DFT results

| Formula | Space group | System | Method | Chemical isomer shift of antimony with respect to InSb [mm/s] | Signed quadrupole coupling constant (QCC) of Sb [mm/s] | Vzz(Sb) [×10²¹ V/m²] | Sb quadrupolar asymmetry parameter ηQ |
|---|---|---|---|---|---|---|---|
| Bi3Sb | Pmm2 | 121Sb Mössbauer spectrum | r2SCAN+rVV10 | -2.17 | -1.95 | 4.46 | 0.54 |
| Nb5Ga2Sb | I4/mcm, No. 140 | 121Sb Mössbauer spectroscopy | r2SCAN meta-GGA | 2.80 | -3.32 | 7.58 | 0.00 |
| Au5GaSb | P4/mmm, No. 123 | 121Sb Mössbauer spectroscopy | r2SCAN meta-GGA | -2.56 | -4.70 | 10.7 | 0.00 |
| CoSb2F12 | P-1, No. 2 | 121Sb Mössbauer spectroscopy | r2SCAN+rVV10 | 9.70 | -2.25 | 5.13 | 0.24 |